DFT (r2SCAN) gives PtGeO4 in No. 10 a ρ_calc of 9.06 g/cm3, an energy above the convex hull of competing phases of 40 meV per atom and a cohesion energy of 4.63 eV/atom.